Simulation summary

- atomic O adsorbed on Rh(111) precovered with 5.1 O per nm², 1.57 nm² cell: rev-vdW-DF2 minimum adsorbate–surface O–Rh distance 1.97 Å